DFT results

Task: estimate the RPBE on r2SCAN+rVV10 geometries result for a slab of Pca2_1 Hf0.5Zr0.5O2(111) in contact on both sides with the (111) surface of short-circuited rhodium electrodes (6 cation planes thick, ordered alloy, fcc Rh strained to fit the film, abrupt single-domain model, polarization counted from cubic fluorite, with 1/2 O removed for each outermost cation at its top interface, at the top electrode) (remark: the same calculation in r2SCAN+rVV10 missed its lab check; includes any change in the interface's bonding).
Answer: n-type SBH difference between polarization states (away from minus toward the electrode) -0.09 eV

Task: estimate the LDA on r2SCAN+rVV10 geometries result for the TiN/o-Hf0.5Zr0.5O2/TiN stack in short circuit ((001)-oriented Pca2_1 film, Ti-terminated (111) electrodes) (8 cation planes thick, ordered alloy, rock-salt TiN strained to fit the film, abrupt single-domain model, polarization counted from cubic fluorite, with 1 O added for each outermost cation at its top interface, at the bottom electrode) (remark: the same calculation in r2SCAN+rVV10 missed its lab check; a band edge is near the Fermi level in r2SCAN+rVV10, so carriers may spill into the film; electrons in the film probably pin an interface's barrier; includes any change in the interface's bonding).
Answer: n-type SBH difference between polarization states (away from minus toward the electrode) 0.42 eV

Q: What does LDA on r2SCAN+rVV10 geometries give for a ferroelectric o-phase (Pca21) Hf0.5Zr0.5O2 (111) layer between two grounded Ru (0001) contacts (6 cation planes thick, ordered alloy, hcp Ru strained to fit the film, abrupt single-domain model, polarization counted from cubic fluorite, with Sn in place of all the outermost cations at its top interface, at the top electrode) (remark: the same calculation in r2SCAN+rVV10 missed its lab check; includes any change in the interface's bonding)?
A: The n-type SBH difference between polarization states (away from minus toward the electrode) is 0.28 eV.

Task: estimate the PBEsol on r2SCAN+rVV10 geometries result for a ferroelectric o-phase (Pca21) ZrO2 (001) layer between two grounded Mo (110) contacts (8 cation planes thick, bcc Mo strained to fit the film, abrupt single-domain model, polarization counted from cubic fluorite, with 1/2 N added for each outermost cation at its top interface, at the top electrode) (remark: the same calculation in r2SCAN+rVV10 missed its lab check; includes any change in the interface's bonding).
Answer: n-type SBH difference between polarization states (away from minus toward the electrode) 0.58 eV

Task: estimate the PBEsol on r2SCAN+rVV10 geometries result for a shorted capacitor of polar (Pca21) Hf0.5Zr0.5O2 (001) between TaN(001) electrodes (8 cation planes thick, ordered alloy, rock-salt TaN strained to fit the film, abrupt single-domain model, polarization counted from cubic fluorite) (remark: the same calculation in r2SCAN+rVV10 missed its lab check; the electrode is strained by up to 6.9%; includes any change in the interface's bonding).
Answer: n-type SBH difference between polarization states (away from minus toward the electrode) 0.43 eV

Q: What does LDA on r2SCAN+rVV10 geometries give for a shorted capacitor of polar (Pca21) HfO2 (001) between Ti-ended TiN(111) electrodes (8 cation planes thick, rock-salt TiN strained to fit the film, abrupt single-domain model, polarization counted from cubic fluorite, with 1/2 O added for each outermost cation at its top interface, at the top electrode) (remark: the same calculation in r2SCAN+rVV10 missed its lab check; includes any change in the interface's bonding)?
A: The n-type SBH difference between polarization states (away from minus toward the electrode) is 0.05 eV.

Task: estimate the LDA on r2SCAN+rVV10 geometries result for a shorted capacitor of wurtzite AlN (0001) on Pt(111) and under Ti-ended TiN(111) (8 cation planes thick, fcc Pt and rock-salt TiN strained to fit the film, abrupt single-domain model, at the top electrode) (remark: the same calculation in r2SCAN+rVV10 missed its lab check; an electrode reconstructed; includes any change in the interface's bonding).
Answer: n-type SBH difference between polarization states (away from minus toward the electrode) -0.29 eV

Task: estimate the r2SCAN+rVV10 result for a wurtzite-phase AlN(0001) layer between two platinum (111) contacts held at the same potential (8 cation planes thick, fcc Pt strained to fit the film, abrupt single-domain model, with 1/3 N removed for each outermost cation at its top interface, at the top electrode) (remark: this method missed its lab check; an electrode reconstructed; includes any change in the interface's bonding).
Answer: n-type SBH difference between polarization states (away from minus toward the electrode) 1.49 eV and effective screening length λ 0.050 Å

Q: What does spin-polarized r2SCAN+rVV10 on geometries relaxed without spin give for a RuAl(110)/FE-Hf0.5Zr0.5O2(001) (Pca2_1)/RuAl(110) junction at zero bias (short circuit) (8 cation planes thick, ordered alloy, CsCl-type RuAl strained to fit the film, abrupt single-domain model, polarization counted from cubic fluorite, with 1/2 O added for each outermost cation at its top interface, at the top electrode) (remark: the same calculation in r2SCAN+rVV10 missed its lab check; includes any change in the interface's bonding)?
A: The n-type SBH difference between polarization states (away from minus toward the electrode) is 0.02 eV.

Task: estimate the RPBE on r2SCAN+rVV10 geometries result for a ferroelectric o-phase (Pca21) ZrO2 (001) layer between two grounded Cr (110) contacts (abrupt single-domain model, 8 cation planes across the film, bcc Cr lattice-matched to the film by strain, cubic fluorite as the polarization reference) (remark: the same calculation in r2SCAN+rVV10 missed its lab check; includes any change in the interface's bonding).
Answer: n-type SBH difference between polarization states (away from minus toward the electrode) 0.14 eV